First-principles data

Compound; System; Method; Remark; Result
Ru(10-10) + 4.4 F nm⁻² (terrace); etch step *RuF4 + *F → RuF5(g) (the Ru is an adatom, and takes F from the terrace), A = 0.92 nm² per surface cell; r2SCAN+rVV10; "its electronic state is in doubt; other bonds change too; r2SCAN+rVV10's magnetism here may be an artefact"; net Bader charge on the reacting F atom at the saddle point -0.60 e
SrF2(111) slab; ligand transfer F* + AlCl(CH3)2 → CH3* + AlFCl(CH3), which hands CH3 to a top Sr atom (originally bonded to 7 F), A = 1.29 nm² per surface cell; r2SCAN+rVV10; -; "net Bader charge on the reacting F atom at the saddle point -0.89 e; net Bader charge on the reacting Al atom at the saddle point 2.46 e; net Bader charge on the reacting C atom at the saddle point -0.57 e"
fluorinated α-Al2O3(0001), with 10.2 F per nm²; ligand transfer F* + Al(C2H5)3 → C2H5* + AlF(C2H5)2, which hands C2H5 to a top Al atom (originally bonded to 2 O and 2 F), 1.37 nm² cell; r2SCAN+rVV10; the starting site has a lower form; "net Bader charge on the reacting F atom at the saddle point -0.93 e; net Bader charge on the reacting C atom at the saddle point -0.77 e"